DFT results

As2Se3 [P21/c]; HSE06; calculated direct band gap 1.788 eV; vs expt.: As2Se3 (phase not stated): smallest direct gap 2.2 eV (single crystal, optical absorption and photoconduction)